1. AlN (P63mc) with Sn on 6.25% of the Al sites (3.0×10²¹ cm⁻³), periodic array of neutral dopants, at the undoped r2SCAN lattice, no spin-orbit coupling: TASK on r2SCAN geometries (remark: not checked against measurements; its carriers are neither clearly free nor bound) calculated mean energy of the majority-spin in-gap impurity band above the valence band maximum 4.09 eV, calculated minimum energy E_min of the impurity-derived majority-spin gap states (vs. VBM) 3.46 eV, calculated upper limit of the majority-spin band of impurity gap states above the valence-band maximum (VBM) 4.38 eV, occupancy of the majority-spin in-gap impurity band 99 %, Sn site-projected character of the majority-spin impurity band (IB) within the bandgap 32 %, combined contribution of the sites adjacent to the Sn dopant to the spin-majority defect band in the gap 56 %